DFT results

With PBE, we obtain for MgZn6Se7 (R3m) (+0.8% biaxial strain in the (0001) plane) a harmonic mean of the directional hole effective masses of 0.268 m0, an energy relative to the unstrained structure of 0.913 meV per atom and an average in-plane normal stress (+ tensile, − compressive) of 0.875 GPa.
Calculations on MgZn2Se3 (Imm2) (+1.5% uniaxial strain along [001]) with PBEsol yield a harmonic mean of the directional hole effective masses of 0.310 m0, an energy relative to the unstrained structure of 0.633 meV per atom and a σ (uniaxial, tension positive) of 0.618 GPa.
With rev-vdW-DF2, we obtain for monoclinic ordered W₀.₅Mo₀.₅Te₂ (C2/m) (-0.75% [010] uniaxial strain) (remark: doubtful) a harmonic mean of the directional hole effective masses of 0.604 m0.
With r²SCAN+D3(BJ), we obtain for tetragonal lanthanum rhenium oxide (La₂ReO₅) (P4/n) a harmonic mean of the directional hole effective masses of 2.121 m0, a G_Hill of 58.99 GPa, an E_VRH of 154.4 GPa, an elastic constant C11 of 244.9 GPa and an elastic constant C12 of 118.2 GPa.
Calculations on Ruddlesden-Popper Sr2TiO4 (I4/mmm) (+2% biaxial strain in the (110) plane) with LAK (remark: doubtful) yield a harmonic mean of the directional hole effective masses of 1.590 m0.
With r2SCAN, we obtain for Cd2V2O7 (C2/m) (-1.2% biaxial strain in the (001) plane) a harmonic mean of the directional hole effective masses of 2.105 m0, an energy relative to the unstrained structure of 1.275 meV per atom and an average in-plane normal stress (+ tensile, − compressive) of -1.066 GPa.
Calculations on monoclinic NaMgBO₃ (C2/c) (+1% [100] uniaxial strain) with GLLB-SC (remark: doubtful) yield a harmonic mean of the directional hole effective masses of 1.921 m0.
With GLLB-SC, we obtain for a freestanding sheet of WSSe a harmonic mean of the directional hole effective masses of 0.404 m0.
Calculations on FeSi-type RuSi (P213) with PBE (remark: doubtful: the gap is so narrow that the bands may be inverted) yield a harmonic mean of the directional hole effective masses of 1.397 m0.
In experiments on Cu2Se (α, Fm-3m), the hole mass is 0.5 m_e. With WC, we obtain for Cu2Se (Pn-3m) a harmonic mean of the directional hole effective masses of 0.780 m0, an elastic constant C11 of 56.66 GPa, an elastic constant C12 of 56.91 GPa and an elastic constant C44 of -3.82 GPa.
With BLYP, we obtain for rhombohedral indium yttrium nitride (InYN₂) (R3m) (remark: doubtful) a harmonic mean of the directional hole effective masses of 0.807 m0.
With GLLB-SC, we obtain for orthorhombic lithium disilicate (Li₂Si₂O₅) (Ccc2) (+3% (001) biaxial strain) (remark: doubtful) a harmonic mean of the directional hole effective masses of 5.881 m0.
Calculations on triclinic ordered InSe₀.₅S₀.₅ (P-1) with PBE+D3(BJ) yield a harmonic mean of the directional hole effective masses of 0.317 m0 and a configurational energy (P21/m ordering taken as zero) of -0.615 meV per atom.
Calculations on monoclinic magnesium zinc oxide (MgZn₂O₃) (Cm) (-1% (010) biaxial strain) with PBE yield a harmonic mean of the directional hole effective masses of 0.707 m0, an energy relative to the unstrained structure of 1.514 meV per atom and an average in-plane normal stress (+ tensile, − compressive) of -1.714 GPa.
With r2SCAN, we obtain for B3PSb2 (P3m1) (+1% biaxial strain in the (0001) plane) a harmonic mean of the directional hole effective masses of 0.214 m0, an energy relative to the unstrained structure of 2.934 meV per atom and an average in-plane normal stress (+ tensile, − compressive) of 2.891 GPa.
With GLLB-SC, we obtain for monoclinic stannic chloride (SnCl₄) (P2/c) (remark: doubtful) a harmonic mean of the directional hole effective masses of 2.472 m0.